Task: estimate the HSE06-D3(BJ)//r²SCAN+rVV10 result for the etch reaction LaCl3(s) + 2 H2(g) → LaH2Cl(g) + 2 HCl(g) of bulk LaCl3 (P63/m) (remark: only r2SCAN+rVV10 has a lab check's verdict).
Answer: overall reaction energy per atom removed 8.42 eV

Task: estimate the rev-vdW-DF2//r²SCAN+rVV10 result for the reaction Zr* + 4 F* + NH3(g) → Zr vacancy + ZrF3(NH2)(g) + HF(g) at a top Zr atom (originally bonded to 6 F; already out on the surface, 6.4 Å from its lattice site) on fluorinated m-ZrO2(-111) with 18.0 F/nm² (on a reconstructed surface, cell area 1.33 nm²) (remark: r2SCAN+rVV10 missed its lab check on which materials etch; the surface has many rebuilt forms, and lower ones may exist; the surface is metastable, as it has a lower form).
Answer: overall reaction energy per atom removed 3.23 eV

Q: What does ωB97M-V//r²SCAN+rVV10 give for the reaction Hf* + 4 F* + 2 THF(g) → Hf vacancy + HfF4(THF)2(g) at a top Hf atom (originally bonded to 6 F) on HfF4(100) (1.52 nm² cell) (remark: not checked against measurements)?
A: The overall reaction energy per atom removed is 1.61 eV.

Q: What does r²SCAN+rVV10 give for the reaction Ga* + 3 F* + 2 NH3(g) → GaF3(NH3)2(g) at the added Ga atom (originally bonded to 6 F) on GaF3(01-12) with one added GaF3 unit (2.01 nm² cell) (remark: not checked against measurements)?
A: The overall reaction energy per atom removed is 0.25 eV.

Q: What does r²SCAN+rVV10 give for the reaction Al* + 3 F* + 2 NH3(g) → Al vacancy + AlF(NH2)2(g) + 2 HF(g) at a top Al atom (originally bonded to 6 F) on 6-coordinate surface site on α-AlF3(01-12) (surface unit cell of 1.92 nm²) (remark: this method missed its lab check on which materials etch)?
A: The overall reaction energy per atom removed is 7.65 eV.

Task: estimate the ωB97M-V//r²SCAN+rVV10 result for the etch reaction ZnF2(s) + 2 CH3COOH(g) → Zn(CH3COO)2(g) + 2 HF(g) of bulk ZnF2 (P42/mnm) (remark: only r2SCAN+rVV10 has a lab check's verdict).
Answer: overall reaction energy per atom removed 2.17 eV

Q: What does rev-vdW-DF2//r²SCAN+rVV10 give for the etch reaction 1/2 Al2O3(s) + 3 HCl(g) + 2 NMe3(g) → AlCl3(NMe3)2(g) + 1.5 H2O(g) of Al2O3 bulk phase (R-3c) (remark: only r2SCAN+rVV10 has a lab check's verdict)?
A: The overall reaction energy per atom removed is -1.09 eV.

Task: estimate the ωB97M-V//r²SCAN+rVV10 result for the reaction Mg* + 2 F* + SiCl4(g) → Mg vacancy + MgFCl(g) + SiFCl3(g) at a top Mg atom (originally bonded to 3 O and 3 F) on fluorinated MgO(111), with 13.1 F per nm² (1.22 nm² cell) (remark: r2SCAN+rVV10 missed its lab check on which materials etch).
Answer: overall reaction energy per atom removed 6.23 eV